Simulation summary

At the level of a mean-field microkinetic model on RPBE//rev-vdW-DF2 (worse than guessing on published processes), thermal ALD of Ru on Ru(10-15) from Ru(EtCp)(dmpd), then H2 (doses: 10 Pa for 2 s then 100 Pa for 10 s, with 5 s purges, dmpd: 2,4-dimethylpentadienyl) (remark: this model missed its lab check; every site acts as a step edge in the model; the precursor already loosens a ligand as it lands; the model has no sink for the precursor's carbon, so any that stays limits growth; no growth of Ru; that may be false, as this functional puts deposition too far uphill) shows a net Ru GPC at 100 °C of 0.00 atoms/nm².